Simulation summary

compound  symmetry  system  theory  remark  result
ordered Cd0.5Zn0.5Ga2O4  F-43m, No. 216  substitutional lead impurity at the gallium site, substituted fraction x = 1/8  PBEsol  -  calculated largest eigenvalue gap in the neighborhood of the Fermi level 1.010 eV; calculated energy of the lowest unoccupied state relative to the highest occupied state 0.000 eV
C40 Si2V (0001) surface  P6422, No. 181  6.4 Å thick  PBEsol  -  magnetic moment per atom 0.29 μB per atom
Al3Co  Pm-3m  -  PBEsol  -  crystal density 4.344 g/cc; mean nearest-neighbour distance 2.664 Å; lattice parameter a 3.767 Å; average nearest-neighbor distance around Al (CN = 12) 2.664 Å; average nearest-neighbor distance around Co (CN = 12) 2.664 Å
ordered AlTe0.5Se0.25S0.25  -  substitutional iodine impurity at the sulfur site in a sheet, substituted fraction x = 1/4  LDA  doubtful  work function Φ 4.01 eV